DFT results

Q: What does r²SCAN+rVV10 give for a neutral S atom on C's site in H-covered diamond(111) (0.88 nm² cell) (remark: a carrier lies partly on the slab's underside; its electronic state is in doubt; the dopant has lost some of that site's bonds)?
A: The net Bader charge on the S atom in the third atomic layer is 0.51 e.

Task: estimate the DFT-r2SCAN result for S_O in bixbyite La₂O₃.
Answer: Bader charge of the S atom in charge state +6 2.56 e, Bader charge of the S atom in charge state +2 -0.27 e, Bader charge of the S atom in charge state 0 -1.29 e and Bader charge of the S atom in charge state -1 -1.30 e